First-principles data

crystal & space group & case & method & migration barrier E$_{m}$ for 3D percolation [eV] \\
\hline
Mg2IrSn & P63/mmc & Mg migration by the vacancy mechanism, path: the easiest that leads in all three directions & r²SCAN on a learned potential's paths & 0.48 \\
beta-tungsten silicide & - & vacancy-mediated Si self-diffusion, path: the easiest that leads in all three directions & r²SCAN on a learned potential's paths & 0.85 \\
AgIrLa$_{2}$ & #11 & vacancy-mediated La self-diffusion, path: the easiest that leads in all three directions & r²SCAN on a learned potential's paths & 1.60 \\
CdCu$_{2}$SiSe$_{2}$S$_{2}$ & #5 & vacancy-mediated Cu self-diffusion, ion charge: 1, path: the easiest that leads in all three directions & r²SCAN on a learned potential's paths & 0.91 \\